First-principles data

1. the gas-phase protolysis WO(OH)Cl3 + H2O → WO(OH)2Cl2 + HCl: ωB97X-D3(BJ) ΔS$_{rxn}$ at 298 K and 1 bar -9.2 J/(mol K), ΔZPVE from reactants to products -5.1 kJ/mol